Computed values

compound  space group  system  theory  result
CrIr2  Cmcm  (001) surface, 8.5 Å film  DFT (PBEsol)  workfunction 5.31 eV
BaZnGa2Al  I-4m2  Al_Zn^{0}, supercell of 25 atoms  HSEsol  density of states N(E) averaged over approximately EF ± 0.4 eV 0.247 states/eV per atom